DFT results

1. amorphous HfO2 with 6.7 OH/nm², reaction O-[C3H9Si]* + Y(MeCp)3 → O-Y(MeCp)2* + [C3H9Si]MeCp (Y(MeCp)3 = tris(methylcyclopentadienyl)yttrium) at a full inhibitor layer of (dimethylamino)trimethylsilane (bound by SiMe3(NMe2) + H* → SiC3H9* + C2H7N; 2.5 per nm²), less one molecule per cell,, 10 Pa gas pressure, 1.19 nm² cell: transition-state theory on ωB97M-V//r2SCAN+rVV10 (remark: not checked against measurements; a higher saddle may lie on the way; a spectator ligand has slipped on or left its metal; one patch of a glass that a learned potential made; with estimated vibrations) log10[k(250 °C)/s⁻¹] for the adsorbed precursor state reacting -24.0